Calculated properties

crystal & case & method & remark & mean bond length of O bound to 4 cations (at the polarization's positive face) [Å] & mean Bader charge of O bound to 4 cations (at the polarization's positive face) [e] \\
\hline
free-standing (111) slab of polar orthorhombic (Pca21) Hf₀.₅Zr₀.₅O₂ with 5 cation layers & polar axis c, Hf and Zr in alternate planes, with 1 × (O replaced by N on the positive face and H⁺ added on the negative face) per 45 Å² cell & r2SCAN+rVV10 & not checked against measurements & 2.16 & -1.34 \\